DFT results

| crystal | system | method | remark | result |
|---|---|---|---|---|
| B1 MgO in which 1 Mg atoms are replaced by Al and 1 more by Li, in 16 formula units | lowest arrangement found, stress-free, space group I4/mmm, pseudocubic axes a ≤ b ≤ c, single domain at 0 K and fixed strain | LDA | not checked against measurements; r2SCAN+rVV10 misses the rise in permittivity seen in real (Be,Mg)O films | permittivity between fields of ±1 MV/cm (along b) 10.1; polarization induced by 1 MV/cm (along b) 0.81 μC/cm²; energy density stored at 1 MV/cm (along b) 0.40 J/cm³ |
| (Na, Ta) co-substituted perovskite BaTiO3 (1 Na on Ba sites and 1 Ta on Ti sites per 8 formula units) | one quasi-random cell, stress-free, space group Cm, pseudocubic axes a ≤ b ≤ c, single domain at 0 K and fixed strain | r2SCAN+rVV10 with PBEsol's Born charges and ε∞ | this method missed its lab check; the cell is polar, so this may be a frozen ferroelectric's response | permittivity between fields of ±1 MV/cm (along b) 58.7; polarization induced by 1 MV/cm (along b, in the stiffer sense) 4.24 μC/cm²; energy density stored at 1 MV/cm (along b, in the stiffer sense) 2.04 J/cm³ |